Task: estimate the r²SCAN result for In₄PTe₃ (Pm3̄m).
Answer: formation energy -0.23 eV/atom

Task: estimate the r²SCAN result for the Mg-Hf-Ir-Rh compound MgHfIrRh (F4̄3m).
Answer: formation energy -0.91 eV/atom

Q: What does HSE06 give for Ga₂AlN₂P (P3m1) (remark: doubtful: it includes the strain energy of another functional's geometry)?
A: The formation energy is -0.48 eV/atom.

Q: What does HSE06 give for the molybdenum vanadium silicide Mo₃VSi₄ (Pmmm)?
A: The formation energy is -0.11 eV/atom.

Q: What does r²SCAN give for Hf₂Nb₂CN (Cmmm)?
A: The formation energy is -0.89 eV/atom.

Q: What does LAK give for the Mg-Y-Ag compound MgY₂Ag (P4mm)?
A: The formation energy is -0.07 eV/atom.

Q: What does WC give for Ga5BAs6 (Pmm2) (remark: doubtful: it includes the strain energy of another functional's geometry)?
A: The formation energy is -0.19 eV/atom.

Q: What does AM05 give for K₂ZnGeCl₆ (R3)?
A: The formation energy is -1.33 eV/atom.

Q: What does LDA give for the Mg-La-Cu compound Mg₂LaCu (F4̄3m)?
A: The formation energy is -0.07 eV/atom.

Task: estimate the HSE06 result for Hf₃TiCN₃ (I4mm) (remark: doubtful: it includes the strain energy of another functional's geometry).
Answer: formation energy -1.63 eV/atom

Task: estimate the LDA result for the lithium sodium niobium oxide LiNaNb₂O₆ (Pmm2) (remark: doubtful: it includes the strain energy of another functional's geometry).
Answer: formation energy -2.85 eV/atom

Q: What does r²SCAN give for the lanthanum gold oxide LaAuO (P4/nmm)?
A: The formation energy is -2.46 eV/atom.

Task: estimate the BLYP result for ZrCuGe2 (P4/nmm).
Answer: formation energy -0.34 eV/atom

Task: estimate the r²SCAN result for Tl₂In₃Br₃I₂ (C2/m).
Answer: formation energy -0.83 eV/atom

Task: estimate the rev-vdW-DF2 result for the scandium indium sulfide ScInS₃ (P2₁/m).
Answer: formation energy -1.31 eV/atom

Q: What does LDA give for W₂O₂I₇Br (P1) (remark: doubtful: it includes the strain energy of another functional's geometry)?
A: The formation energy is -1.06 eV/atom.

Task: estimate the GGA-PBEsol result for CoSiO₃ (cobalt metasilicate) (Pmma) (remark: doubtful: it includes the strain energy of another functional's geometry).
Answer: formation energy -1.82 eV/atom

Task: estimate the r²SCAN result for the Ca-Ga-Sn compound Ca₄GaSn (P4/mmm).
Answer: formation energy -0.49 eV/atom

Task: estimate the rev-vdW-DF2 result for the lithium niobium oxide Li₅NbO₅ (C2/m) (remark: doubtful: it includes the strain energy of another functional's geometry).
Answer: formation energy -2.46 eV/atom

Task: estimate the PET-MAD-S 1.6 (machine-learned potential) result for BeZn₂STeSe (C2).
Answer: formation energy -0.79 eV/atom

Q: What does GGA-PBEsol give for Cs3La3Te2S4 (P1)?
A: The formation energy is -1.72 eV/atom.

Q: What does rev-vdW-DF2 give for the sodium thallium oxide NaTlO (R3̄m)?
A: The formation energy is -1.03 eV/atom.

Q: What does rVV10 give for Al₂S₂Te (C2/m)?
A: The formation energy is -0.87 eV/atom.

Task: estimate the SevenNet-l3i5 (machine-learned potential) result for the titanium niobium nitride TiNb₅N₆ (R32).
Answer: formation energy -1.17 eV/atom